Cu2NiSiSe4 (Fmm2)
functional: OFR2
density of electronic states g(E) within roughly 0.4 eV on either side of the Fermi level: 0.563 states/eV per atom
largest local magnetic moment (spin contribution): 0.727 μ_B

Mg<sub>2</sub>InBi (P4/mmm)
functional: optB88-vdW
density of electronic states g(E) within roughly 0.4 eV on either side of the Fermi level: 0.372 states/eV per atom

PdPt<sub>5</sub>Ge<sub>3</sub> (Amm2)
functional: DFT (LDA)
density of electronic states g(E) within roughly 0.4 eV on either side of the Fermi level: 0.228 states/eV per atom

Ga<sub>6</sub>N<sub>2</sub>P<sub>3</sub>As (P3m1)
functional: hybrid DFT (HSE06)
density of electronic states g(E) within roughly 0.4 eV on either side of the Fermi level: 0.034 states/eV per atom

Mo10AlSn (C2/m)
functional: hybrid DFT (HSE06)
density of electronic states g(E) within roughly 0.4 eV on either side of the Fermi level: 0.677 states/eV per atom
max. Γ phonon freq. (computed cell): 337.4 cm-1

Ba<sub>2</sub>Rh<sub>4</sub>Ga<sub>2</sub>AsP (Amm2)
functional: r2SCAN-L
density of electronic states g(E) within roughly 0.4 eV on either side of the Fermi level: 0.332 states/eV per atom

MgLaScCd (Imm2)
functional: r2SCAN+SOC
density of electronic states g(E) within roughly 0.4 eV on either side of the Fermi level: 1.000 states/eV per atom

BaSrAu<sub>4</sub>Ag<sub>2</sub>Zn<sub>4</sub> (C2/m), at a pressure of 6 GPa
functional: DFT-PBEsol
density of electronic states g(E) within roughly 0.4 eV on either side of the Fermi level: 0.336 states/eV per atom

Ta<sub>2</sub>NbPtS<sub>8</sub> (Pmm2)
functional: HSE06+D3(BJ)
density of electronic states g(E) within roughly 0.4 eV on either side of the Fermi level: 0.410 states/eV per atom

V<sub>3</sub>Zn<sub>6</sub>Al<sub>2</sub>Ga (C2/m), biaxial ε<sub>∥</sub> = -2.25%, (001) plane
functional: optB86b-vdW
density of electronic states g(E) within roughly 0.4 eV on either side of the Fermi level: 0.377 states/eV per atom

Ti<sub>3</sub>Co<sub>6</sub>NiPt<sub>2</sub> (C2/m)
functional: DFT (r2SCAN)
remark: doubtful
density of electronic states g(E) within roughly 0.4 eV on either side of the Fermi level: 0.524 states/eV per atom
near-E<sub>F</sub> spin polarization: -82.34 %
max. Γ phonon freq. (computed cell): 292.2 cm-1
largest local magnetic moment (spin contribution): 1.420 μ_B
energy of mixing ΔE<sub>mix</sub> (reference states: TiCo<sub>2</sub>Pt and TiCo<sub>2</sub>Ni, both in space group P4/mmm): 10.21 meV atom⁻¹

La2MnZnN (P4/mmm)
functional: hybrid DFT (HSE06)
density of electronic states g(E) within roughly 0.4 eV on either side of the Fermi level: 0.465 states/eV per atom
shear modulus (VRH average): 49.88 GPa
E<sub>Hill</sub>: 122.6 GPa
largest local magnetic moment (spin contribution): 3.530 μ_B
Poisson's ratio ν<sub>H</sub> in the Hill approximation: 0.229
polycrystalline longitudinal elastic wave velocity v<sub>l</sub>: 4.744 km s⁻¹